Formula, Symmetry, Method, Remark, net magnetization [μ_B/atom]
CsAg3Te2, P-3m1, r2SCAN, -, 0.00
Fe4CuAl8, I4/mmm, r2SCAN, -, 0.00
Ba4Cu3Ge20, Pm-3n, r2SCAN, -, 0.00
BiCd4O(BO3)3, Cm, r2SCAN, -, 0.00
HfOsPtSi, C2/m, r2SCAN, -, 0.00
RbAuF2, P4/mmm, r2SCAN, -, 0.00
Sr2Bi2Sn3I10, R3m, r2SCAN+rVV10, -, 0.00
Li2NdGa, Fm-3m, r2SCAN, 4f moments left out, 0.00
FeCo3P4, Pmc2_1, r2SCAN, -, 0.04
GeAs, C2/m, r2SCAN, -, 0.00
Li8GeO6, R-3, r2SCAN, -, 0.00
Na2MnSnP, P4/nmm, r2SCAN, -, 0.00